DFT results

| formula | system | method | remark | result |
|---|---|---|---|---|
| a free-standing (101) film of 5 cation layers cut from tetragonal (P42/nmc) ZrO2 | indexed on a 3.6 × 3.6 × 5.2 Å cell, with 1 HF taken up on each face per 45 Å² cell | r2SCAN+rVV10 | not checked against measurements; sensitive to the arrangement of H | magnitude of the vacuum-level offset between the two faces 0.01 eV; Δ(E_vac − E_VBM) relative to the bare film (bulk VBM, mean of the two faces) 0.25 eV |
| a free-standing (010) film of 6 cation layers cut from polar orthorhombic (Pca21) Hf0.5Zr0.5O2 | polar axis c, Hf and Zr in alternate planes, with 2 HCl taken up on each face per 27 Å² cell | HSE06 on r2SCAN+rVV10 geometries | not checked against measurements; sensitive to the arrangement of H | magnitude of the vacuum-level offset between the two faces 0.01 eV; Δ(E_vac − E_VBM) relative to the bare film (bulk VBM, mean of the two faces) 1.05 eV |
| a free-standing (10-10) film of 6 cation layers cut from wurtzite (P63mc) ZnO | 2×1 cell, with 1 H2O taken up on each face per 34 Å² cell | PBEsol on r2SCAN+rVV10 geometries | not checked against measurements; sensitive to the arrangement of H | magnitude of the vacuum-level offset between the two faces 0.01 eV |
| unsupported (110) nanosheet comprising 8 cationic layers of orthorhombic Pca21-HfO2 | polarization along c, HF adsorbed on both sides, 1 per side per 36 Å² surface cell | r2SCAN+rVV10 | not checked against measurements; sensitive to the arrangement of H | magnitude of the vacuum-level offset between the two faces 0.00 eV; Δ(E_vac − E_VBM) relative to the bare film (bulk VBM, mean of the two faces) 1.41 eV |
| a free-standing (10-10) film of 12 cation layers cut from α (corundum, R-3c) Al2O3 | indexed on a 4.8 × 4.8 × 13.0 Å cell, with 3 H2O taken up on each face per 62 Å² cell | LDA on r2SCAN+rVV10 geometries | not checked against measurements; sensitive to the arrangement of H | magnitude of the vacuum-level offset between the two faces 0.00 eV |
| free-standing (110) film of 10 cation layers cut from zinc blende (F-43m) AlN | planes indexed in a 4.4 × 4.4 × 4.4 Å lattice, (2×2) surface mesh, loading of 3 H2O/54 Å² on each face | r2SCAN on r2SCAN+rVV10 geometries | not checked against measurements; sensitive to the arrangement of H | magnitude of the vacuum-level offset between the two faces 0.00 eV |
| unsupported (101) slab of rutile TiO2 (space group P42/mnm) containing 6 cation layers | 2×1 lateral supercell (A = 50 Å²), top and bottom surfaces each carrying 2 HCl | PBEsol on r2SCAN+rVV10 geometries | not checked against measurements; sensitive to the arrangement of H | magnitude of the vacuum-level offset between the two faces 0.00 eV |
| unsupported (110) slab of rutile SnO2 (space group P42/mnm) containing 4 cation layers | 2×1 lateral supercell (A = 43 Å²), top and bottom surfaces each carrying 1 NH3 | LDA on r2SCAN+rVV10 geometries | not checked against measurements; sensitive to the arrangement of H | magnitude of the vacuum-level offset between the two faces 0.00 eV |
| unsupported (110) slab of rutile GeO2 (space group P42/mnm) containing 4 cation layers | 2×1 lateral supercell (A = 36 Å²), top and bottom surfaces each carrying 4 H2O | r2SCAN+rVV10 | not checked against measurements; some molecules are loosely bound and turn easily; sensitive to the arrangement of H | magnitude of the vacuum-level offset between the two faces 0.01 eV; Δ(E_vac − E_VBM) relative to the bare film (bulk VBM, mean of the two faces) -2.21 eV |
| substrate-free (010) film of beta-Ga2O3 (C2/m) made up of 10 cationic layers | H2O adsorbed on both surfaces at 4 per 69 Å² each, indexed to lattice parameters 12.2, 3.0 and 5.8 Å | r2SCAN on r2SCAN+rVV10 geometries | not checked against measurements; sensitive to the arrangement of H | magnitude of the vacuum-level offset between the two faces 0.00 eV |
| freestanding (100)-oriented film of rocksalt MgO (Fm-3m, 8 cation layers thick) | 2×2 lateral supercell (A = 35 Å²), top and bottom surfaces each carrying 1 H2O | r2SCAN on r2SCAN+rVV10 geometries | not checked against measurements; sensitive to the arrangement of H | magnitude of the vacuum-level offset between the two faces 0.00 eV |
| a free-standing (0001) film of 4 cation layers cut from hexagonal (P-3m1) La2O3 | indexed on a 3.9 × 3.9 × 6.1 Å cell, 2×2 cell, with 3 H2O taken up on each face per 53 Å² cell | PBEsol on r2SCAN+rVV10 geometries | not checked against measurements; the film left that phase as it relaxed, and what it became depends on the search; the phase may yet survive in DFT; sensitive to the arrangement of H | magnitude of the vacuum-level offset between the two faces 0.00 eV |